1. SmSF (P4/nmm): r2SCAN+SOC undoped Seebeck coefficient with scattering by density of states (900 K) -845 μV/K